{"compound": "CaSrBa2Se4", "space_group": "P2/m", "system": "at a temperature of 600 K", "method": "r2SCAN+rVV10", "median free path (heat carriers) [nm]": 18, "median speed (heat carriers) [km/s]": 2.0, "median lifetime (heat carriers) [ps]": 8.6}
{"compound": "HfH2S", "space_group": "R3m", "system": "at a temperature of 300 K", "method": "DFT-r2SCAN", "median free path (heat carriers) [nm]": 110, "median speed (heat carriers) [km/s]": 3.0, "median lifetime (heat carriers) [ps]": 29}
{"compound": "Na2Zn2Si2O7", "space_group": "Ama2", "system": "at 600 K", "method": "DFT-r2SCAN", "median free path (heat carriers) [nm]": 11, "median speed (heat carriers) [km/s]": 3.0, "median lifetime (heat carriers) [ps]": 3.6}
{"compound": "CdZnSi2As4", "space_group": "I-4", "system": "at 600 K", "method": "DFT-r2SCAN", "median free path (heat carriers) [nm]": 110, "median speed (heat carriers) [km/s]": 2.5, "median lifetime (heat carriers) [ps]": 37}